Computed values

nickel (#225), S adatom on the (111) surface, non-reconstructed (332) vicinal, 11.3 Å terraces separated by close-packed type-B steps with triangular microfacets, S at 7.3 Å intervals along the step, each binding 1 step-bottom, 2 step-edge and 2 terrace Ni by RPBE on rescaled PBEsol geometries -> local magnetic moment on S 0.0 μB